Calculated properties

Compound	Symmetry	Case	Method	Remark	Result
4H-silicon carbide	-	Mg(Si)-Mg(Si) pair, 4H polytype, charge 0, spin 2, on the hexagonal site of Si and the quasi-cubic site of Si, about C1 symmetry, nucleus: Si with 4 C at 1.84 to 1.88 Å, 3.89 Å from the atom with the most spin	HSE06	a state with opposed spins is lower; the ground state is unsure	spin-up minus spin-down electron count in the atom's Voronoi cell 0.007 electrons; s-projected spin magnetization within the atom's PAW sphere -0.006 electrons; p-orbital spin population in the atom's PAW sphere -0.009 electrons; d contribution to the site's PAW-sphere spin magnetisation 0.018 electrons
monoclinic hafnium oxide	#14	Nb(Hf)-V(O) pair, charge -2, spin 1/2, on the O site with 4 Hf at a mean 2.20 Å, about C1 symmetry, nucleus: Hf with 6 O at 2.01 to 2.31 Å, 3.1 Å from the atom with the most spin	DD-PBE0 on HSE06 geometries	-	spin-up minus spin-down electron count in the atom's Voronoi cell -0.024 electrons
HZO (HfZrO₄)	#7	Co(Hf) defect, polar orthorhombic phase, Hf and Zr in alternate (001) planes, charge +1, spin 1, about C1 symmetry, nucleus: Zr with 7 O at 2.08 to 2.29 Å, 3.63 Å from the atom with the most spin	DD-PBE0 on HSE06 geometries	a lower, rearranged state exists; the ground state is unsure	spin-up minus spin-down electron count in the atom's Voronoi cell 0.003 electrons